First-principles data

Formula; Space group; System; Method; Remark; Result
GaPt; P63/mmc, #194; -; r2SCAN; -; "field gradient Vzz (Pt) -38.3 ×10²¹ V/m²; field gradient's asymmetry (Pt) 0.00"
α-lead dioxide; Pbcn, #60; (120) facet, top layer O, then O and O and, on the other side, top layer Pb, then Pb; r2SCAN; -; "mean surface energy 0.82 J/m²; mean tensile surface stress averaged over directions 0.3 N/m"
Ho3PrS6; P21/m, #11; Mn replacing Ho (MnHo), 2e (0.16, 0.25, 0.59), under optimal growth conditions for forming this defect; r2SCAN with HSE06 band edges; -; "formation energy with Fermi level at valence band top (charge +1) 0.35 eV; formation energy with Fermi level at valence band top (charge 0) 0.83 eV; formation energy with Fermi level at valence band top (charge -1) 1.46 eV"
Ba4Bi3SbO12; C2/m; -; HSE06 with spin–orbit coupling; -; "undoped Seebeck coefficient (best conducting, 600 K) -57 μV/K; undoped Seebeck coefficient (best conducting, 900 K) 27 μV/K; undoped Seebeck coefficient (second, 600 K) 116 μV/K; undoped Seebeck coefficient (third, 600 K) -544 μV/K"
AuLaH; P4/nmm, #129; -; r2SCAN; -; "quadrupole coupling size (Au) 63.3 MHz; highest NQR line (Au) 31.7 MHz"
strontium lutetium oxide; Pnma, #62; Sr self-interstitial (Sr_i), in the growth regime where the defect forms most readily; r2SCAN with HSE06 band edges; further charges may be stable; formation energy with Fermi level at valence band top (charge +2) -1.50 eV
Ca2Ir2Si2B; C2/m; -; r2SCAN; -; "quadrupole coupling size (Ir) 124 MHz; highest NQR line (Ir) 70.7 MHz"
black phosphorus; -; P self-interstitial (P_i); r2SCAN+rVV10 with HSE06 band edges; further charges may be stable; "transition level above valence band (0/-1) 0.02 eV; transition level below conduction band (0/-1) 0.38 eV"